First-principles data

We ran SCAN on the (11-20) surface of Al2NP [P3m1] (8.7 Å film) (remark: doubtful: it includes the strain energy of another functional's geometry) and found that its surface energy is 0.4 J m⁻².
When germanium incorporated on the silicon sublattice (site 1 of 2) in MgSiO₃ [Imm2, No. 44] (site fraction 1/6) is calculated with DFT (r2SCAN) (remark: doubtful: it includes the strain energy of another functional's geometry), the substitutional energy is 3.2 eV.
We ran PET-OMat-S (machine-learned potential) on a neutral W vacancy in WMoTe4 [P-6m2] (24-atom cell, from the pure elements) (remark: doubtful: it includes the strain energy of another functional's geometry) and found that its ΔEf is 2.0 eV.
When W₂Mo (10-10) [P-3m1, No. 164] (t_film = 15.4 Å) is calculated with PW91, the density of states N(E) averaged over approximately EF ± 0.2 eV is 0.597 states/eV per atom.
We ran DFT (r2SCAN) on a 2D form of ordered WTe₀.₇₅S₁.₂₅ and found that its density of states N(E) averaged over approximately EF ± 0.4 eV is 0.198 states/eV per atom.
We ran DFT (r2SCAN) on ordered MgS₀.₅Se₀.₅ (11-20) [R-3m, No. 166] (t_film = 3.8 Å) and found that its valence band maximum below the vacuum level is 5.6 eV.
We ran LAK on YGaO₃ [I4/mcm, No. 140] (remark: doubtful: it includes the strain energy of another functional's geometry) and found that its formation energy per atom is -2.9 eV atom⁻¹.
When a neutral sulfur-site vacancy (4-fold site) in hexagonal CuS (36 atoms per supercell) is calculated with DFT (PBEsol), the mean outward NN displacement Δr around the defect is -0.509 angstrom and the largest host-atom relaxation distance is 1.024 angstrom.
We ran MACE-MPA-0 (machine-learned potential) on a neutral H interstitial in MgZnSn2O6 [R3] (40-atom cell, from the pure elements) and found that its ΔEf is 0.1 eV.
We ran hybrid DFT (HSE06) on a 2D form of TlI and found that its calculated band gap Eg is 3.5 eV.
When B₁₂P₆As₃Bi₂Sb [Pm, No. 6] is calculated with DFT (r2SCAN), the density ρ is 5.381 g/cm3, the mean distance to the closest neighbouring atom is 2.038 angstrom, the a is 5.901 angstrom, the unit-cell edge length b is 6.787 angstrom, the c lattice constant is 8.320 angstrom and the β (conventional cell) is 90.50 deg.
We ran MACE-MPA-0 (machine-learned potential) on Ru7Ir3 [P3m1] and found that its bulk modulus is 379 GPa.
When NbMo2 [Fmmm] is calculated with DFT (PBEsol), the density of states N(E) averaged over approximately EF ± 0.2 eV is 0.525 states/eV per atom, the ⟨vF⟩ is 8.064 10⁵ m/s, the Hill-averaged shear modulus GH is 105.0 GPa, the Young's modulus E in the Hill approximation is 276.3 GPa, the Hill-averaged Poisson ratio is 0.316 and the longitudinal wave speed cL in a polycrystal is 6.279 km s⁻¹.
We ran DFT (PBE) on gallium incorporated on the titanium sublattice (site 2 of 2) in CuFeTi₂O₆ [R3, No. 146] (site fraction 1/8) (remark: doubtful: it includes the strain energy of another functional's geometry) and found that its substitutional energy is 4.8 eV.
We ran DFT (PBE) on Sr₃CrN₃ [P6₃/m, No. 176] and found that its density of states N(E) averaged over approximately EF ± 0.4 eV is 0.271 states/eV per atom.
We ran vdW-DF-cx on a 2D form of SnO [Pbcm, No. 57] (1 layer thick) and found that its electron affinity is 2.7 eV. In the lab, SnO (P4/nmm) shows an electron affinity of 3.8 eV (printed film about 4 nm thick, UPS).
When Pb₄TeSSe₂ (110) [P4mm, No. 99] (t_film = 15.4 Å) is calculated with DFT (PBE) (remark: doubtful: it includes the strain energy of another functional's geometry), the surface energy is 0.2 J m⁻².
When copper incorporated on the zinc sublattice in rocksalt ZnO [Fm-3m, No. 225] (site fraction 1/16) is calculated with DFT (PBEsol) (remark: doubtful), the substitutional energy is 2.1 eV.
When 4H-ZnS [P63mc] is calculated with DFT (r2SCAN), the calculated band gap Eg is 2.8 eV. Experimentally, it has a band gap of 3.85 eV (4H).
When AlInO₃ [R3c, No. 161] is calculated with mBJ, the electron effective mass m* is 0.37 mₑ.
When aluminum incorporated on the silicon sublattice (site 2 of 4) in ordered Ge₀.₂Si₀.₈C [P3m1, No. 156] (site fraction 1/16) is calculated with r²SCAN+rVV10+SOC, the calculated largest eigenvalue gap in the neighborhood of the Fermi level is 1.722 eV and the calculated gap between the highest occupied and lowest unoccupied levels is 0.000 eV.
When ordered Ga₀.₂Al₀.₈As (100) [Imm2, No. 44] (t_film = 6.0 Å) is calculated with CHGNet 0.3.0+D3(BJ) (machine-learned potential), the surface energy is 0.7 J m⁻².
When tungsten incorporated on the niobium sublattice in MgTaNbO₆ [P-42₁m, No. 113] (site fraction 1/4) is calculated with r²SCAN+D3(BJ)-ATM (remark: doubtful: it includes the strain energy of another functional's geometry), the substitutional energy is 2.8 eV.
When a neutral oxygen-site vacancy in cubic WO₃ (32 atoms per supercell) is calculated with PBE+U (remark: doubtful: the moment doesn't fit the electron count, so bands are partly filled on this k-mesh), the total spin magnetic moment of the cell is 0.666 μ_B and the maximum atom-resolved spin moment is 0.124 μ_B.